DFT results

We ran r2SCAN meta-GGA on orthorhombic AlSc3B4 (Pmmm, #47) and found that its volume is 12.2 Å³ per atom.
When AgAl3Sb2Te2 (P-4m2) is calculated with G0W0 with spin-orbit coupling, the computed band gap is 1.64 eV.
When the (210) surface of CsCl-type RuSi (Pm-3m) is calculated with r2SCAN meta-GGA, the surface energy is 2.00 J/m².
When orthorhombic Cd3Na13 (Amm2, #38) is calculated with r²SCAN+rVV10, the volume is 31.5 Å³ per atom.
When the (121) surface of RhCu4 (I4/m) is calculated with r2SCAN meta-GGA, the surface energy is 1.66 J/m².
When orthorhombic AlAuY (Pnma, #62) is calculated with r2SCAN meta-GGA, the bulk modulus is 101 GPa.
We ran r2SCAN meta-GGA on orthorhombic Cu4Sr3As4 (Immm, #71) and found that its magnetic moment is 0.00 μB per atom.
We ran r2SCAN meta-GGA on the (103) facet of orthorhombic Ru2Ta (Pnma, #62) and found that its surface energy is 3.03 J/m².
We ran r2SCAN meta-GGA on trigonal AlCrVC (P-3m1, #164) and found that its volume is 11.6 Å³ per atom.
When triclinic GaZn3AgS5 (P1, #1) is calculated with r²SCAN+rVV10, the computed least direct gap is 2.18 eV.
We ran r2SCAN meta-GGA on β-trisilicon tetranitride (remark: with a line 86% as strong at 1048 cm⁻¹) and found that its strongest Raman line between 700 and 1400 cm⁻¹ is 864 cm⁻¹.
We ran r²SCAN+U on orthorhombic CaSrSi (Pnma, #62) and found that its shear modulus is 25 GPa and its Young's modulus is 61 GPa.